Calculated properties

1. BiSrO2I in Cmcm: PBEsol+D3 calculated E_g 2.64 eV
2. TiSSe, sheet: GGA-PBEsol electronic DOS in a window of about ±0.2 eV centered on the Fermi energy 0.267 states/eV per atom
3. Ge2Sb4Se3Te5 in R3m, +1.5% biaxial strain in the (0001) plane: rev-vdW-DF2 a-axis lattice constant 4.250 Å, unit-cell edge length c 79.17 Å, mass density 6.062 g cm⁻³, mean NN distance 2.934 Å, minimum first-shell distance around Ge 2.731 Å, longest Ge bond length in the first coordination shell 2.849 Å
4. La2SO6 in C2/c: GGA-PBE m_e* 2.06 m₀